{"formula": "monoclinic Sr3(BO3)2", "sg": "C2/m", "xc": "r²SCAN", "distance to the next valence band [eV]": 0.23}
{"formula": "triclinic Rb2LiNbS4", "sg": "P-1", "xc": "r2SCAN+rVV10", "distance to the next valence band [eV]": 0.02}
{"formula": "cubic SrPbF6", "sg": "Fm-3m", "xc": "r²SCAN", "distance to the next valence band [eV]": 0.00}
{"formula": "monoclinic InTeS", "sg": "P21/c", "xc": "r2SCAN+rVV10", "distance to the next valence band [eV]": 0.00}
{"formula": "orthorhombic ZnBeTe2", "sg": "Pmc21", "xc": "r2SCAN+rVV10", "distance to the next valence band [eV]": 0.04}
{"formula": "monoclinic Li3Cd2AuO6", "sg": "C2/m", "xc": "r²SCAN", "distance to the next valence band [eV]": 0.07}
{"formula": "monoclinic Li4P2O8·4H2O", "sg": "P21/c", "xc": "r²SCAN", "distance to the next valence band [eV]": 0.00}
{"formula": "RbPdHBr6", "sg": "P-1", "xc": "r2SCAN+rVV10", "distance to the next valence band [eV]": 0.25}